Ta5Mn4Fe(110) slab (No. 123), 4.3 Å film
functional: HISS
remark: doubtful
workfunction: 4.61 eV

MgLa2Rh3Ge4 (No. 115), neutral Rh monovacancy (V_Rh) (5-fold site), 30-atom cell
functional: r2SCAN+SOC
density of electronic states g(E) within roughly 0.4 eV on either side of the Fermi level: 0.576 states/eV per atom

Ca2RuSi2(010) slab (No. 12), 4.3 Å film
functional: r2SCAN+rVV10
workfunction: 2.49 eV

Zr2Ti2C3 (No. 12)
functional: DFT (PBEsol)
cell volume per atom: 13.1 A^3/atom

Ba2Sc2O5 (No. 46), neutral O monovacancy (V_O) (6-fold site), 36-atom cell
functional: DFT (r2SCAN)
largest single-site spin moment (m_max): 0.036 Bohr magnetons

rock-salt NbC (Fm-3m), Pt substituting for Nb, 1 in 27
functional: HSE12s
density of electronic states g(E) within roughly 0.4 eV on either side of the Fermi level: 0.318 states/eV per atom

LaPt2B2C(100) slab (No. 139), 3.8 Å film
functional: hybrid DFT (HSE06)
workfunction: 3.94 eV

RhPt3Al4 (No. 146), Zn incorporated on the Pt sublattice (Zn_Pt), 1 in 12
functional: rev-vdW-DF2
remark: doubtful: it includes the strain energy of another functional's geometry
ΔE_sub: 1.27 eV

W6Ag(10-10) slab (No. 148), 10.3 Å film
functional: DFT (PBEsol)
density of electronic states g(E) within roughly 0.2 eV on either side of the Fermi level: 0.727 states/eV per atom

MgYPt2 (No. 225)
functional: DFT (PBEsol)
lowest zone-center optical phonon frequency (negative if imaginary): 70.72 1/cm

BaInTeO6 (No. 149)
functional: MACE-MPA-0 (machine-learned potential)
modulus of rigidity (Hill average): 20.80 GPa
E_Hill: 56.27 GPa
elastic stiffness constant C11: 129.7 GPa
elastic stiffness constant C12: 79.86 GPa
elastic stiffness constant C13: 34.04 GPa
elastic stiffness constant C33: 69.78 GPa

Ni3AlZn2Ga (C2/m)
functional: DFT (r2SCAN)
density of electronic states g(E) within roughly 0.4 eV on either side of the Fermi level: 0.461 states/eV per atom
E_mix (ref. Ni3Zn3Ga and Ni3Al3Ga, both R-3m): 8.814 meV/atom

Ba6RhPd2Au (No. 146), Zn incorporated on the Rh sublattice (Zn_Rh), 1 in 4
functional: DFT (r2SCAN)
density of electronic states g(E) within roughly 0.4 eV on either side of the Fermi level: 0.628 states/eV per atom

Pb5Se3Te2 (No. 71), neutral Pb monovacancy (V_Pb) (site 1 of 3), 30-atom cell, from the pure elements
functional: DFT (LDA)
formation enthalpy: 1.83 eV

Ca2Al2O5 (No. 46), Sr incorporated on the Ca sublattice (Sr_Ca), 1 in 8
functional: DFT (r2SCAN)
unit cell dimension a: 14.47 Å
b: 5.417 Å
length of lattice vector c: 5.249 Å
mean dopant–neighbour distance over the 7 closest atoms: 2.514 Å
volumetric strain based on volume per atom: 1.321 %

Hf3ZrBi2As2 (No. 156), Pb incorporated on the As sublattice (Pb_As) (next to 6 Hf), 1 in 8
functional: OFR2
density of electronic states g(E) within roughly 0.4 eV on either side of the Fermi level: 0.380 states/eV per atom

Nb3Ru(001) slab (No. 63), 4.5 Å film
functional: PET-OMAD-S (machine-learned potential)
surface formation energy: 2.31 J m⁻²

AgAl6 (No. 139)
functional: hybrid DFT (HSE06)
density of electronic states g(E) within roughly 0.4 eV on either side of the Fermi level: 0.273 states/eV per atom

BeCd3Te2Se2 (No. 35)
functional: DFT (PBEsol)
remark: doubtful
hole effective mass (harmonic mean over directions): 0.549 m_0

Ti2FeIn(110) slab (No. 123), 8.2 Å film
functional: DFT (PBEsol)
surface formation energy: 1.67 J m⁻²

Ca2Pd6Sb3(10-10) slab (No. 189), 6.6 Å film
functional: optB88-vdW
remark: doubtful: it includes the strain energy of another functional's geometry
surface formation energy: 0.85 J m⁻²

Ti2PSb (No. 194), Cd incorporated on the Sb sublattice (Cd_Sb), 12.5% Cd
functional: r2SCAN+rVV10
density of electronic states g(E) within roughly 0.4 eV on either side of the Fermi level: 0.528 states/eV per atom

Cd4HgS4Te(010) slab (No. 8), 8.4 Å film
functional: DFT (LDA)
ionization potential: 5.87 eV

Cd3HgS2Te2 (P3m1)
functional: DFT (PBEsol)
remark: without LO-TO splitting
highest Γ-point phonon frequency: 273 1/cm

Li6NCl3 (No. 164)
functional: hybrid DFT (HSE06)
enthalpy of formation: -1.33 eV atom⁻¹

V2Pt(001) slab (No. 69), 11.7 Å film
functional: optB88-vdW
workfunction: 4.59 eV

Ca2AgCu2(010) slab (No. 15), 5.6 Å film
functional: DFT (PBEsol)
calculated E_gap: 0.00 eV

CsIO3 (Pmn21), S substituting for O (5-fold site), 1 in 18
functional: hybrid DFT (HSE06)
ΔE_sub: 1.94 eV

NbV2C (No. 63), W incorporated on the vanadium sublattice (W_V), 1 in 12
functional: DFT (LDA)
density of electronic states g(E) within roughly 0.4 eV on either side of the Fermi level: 0.506 states/eV per atom

TiMnO4 (I-4m2), V substituting for Mn, 1 in 5
functional: hybrid DFT (HSE06)
remark: doubtful: it includes the strain energy of another functional's geometry
ΔE_sub: -3.03 eV

Pb4Hf3TiO12 (No. 6)
functional: DD-PBE0
calculated largest Eg near the Fermi energy: 4.237 eV
calculated energy gap between occupied and unoccupied states: 4.237 eV

HfV2Ga4(101) slab (No. 139), 16.0 Å film
functional: HSEsol
remark: doubtful: it includes the strain energy of another functional's geometry
surface formation energy: 1.86 J m⁻²